First-principles data

We ran r2SCAN molecular dynamics on the recoil ejection of MoF6S2 from the surface of monolayer MoS2 with 5.7 F per nm² added (MoF6S2 launched as a whole with 0.5506 eV along the outward normal, its Mo having 1 bond to surface S and lying 2.59 Å below the outermost atom, 1.40 nm² surface cell, T = 0 K, single trajectory) and found that its greatest force pulling the MoF6S2 back is 0.43 eV/Å, its rise of the MoF6S2 at the greatest force is 1.20 Å, its angle of its flight from the normal (as the MoF6S2 comes clear) is 10 degrees, its kinetic energy of its lateral motion (as the MoF6S2 comes clear) is 0.00 eV, its kinetic energy of its rotation and vibration (as the MoF6S2 comes clear) is 0.02 eV and its kinetic energy of the slab (as the MoF6S2 comes clear) is 0.06 eV.